First-principles data

Calculations on a substitutional N impurity at the Si site (NSi) in epsilon-cobalt monosilicide with GGA-PBEsol (remark: it may have changed its form; not checked against measurements) yield a change in defect formation energy at +2% biaxial strain in the (001) plane of -88 meV.
With HSE, we obtain for the As–F complex (As_Si–Fᵢ) in quartz (silica) (space group P3₂21, #154) (in its lowest form at each charge) (remark: the supercell may bias an open shell's anisotropy; a charge isn't stable at this strain; not checked against measurements) an E_form(ε_biax = +2%) − E_form(ε_biax = 0), (001) plane, q = +1, E_F = E_V of 13 meV.
Calculations on C on Si's site next to P on Si's site in β-Si3N4 (space group P63/m) (in its lowest form at each charge) with HSE (remark: the supercell may bias an open shell's anisotropy; a charge isn't stable at this strain; not checked against measurements) yield a ΔE_form (+2% biaxial strain, (001) plane, q = 0) of 622 meV.
Calculations on a substitutional C impurity at the O site (CO) in ordered Hf₀.₅Zr₀.₅O₂ (space group Pc, #7) (an ordered alloy, in its lowest form at each charge) with HSE (remark: a charge isn't stable at this strain; not checked against measurements) yield an E_form(ε_biax = +2%) − E_form(ε_biax = 0), (001) plane, q = +2, E_F = E_V of -146 meV.
Calculations on B on Al's site next to a vacancy of N in wurtzite AlN (space group P63mc) (in its lowest form at each charge) with HSE (remark: a charge isn't stable at this strain; not checked against measurements) yield a ΔE_form (+2% biaxial strain, (001) plane, q = 0) of 211 meV.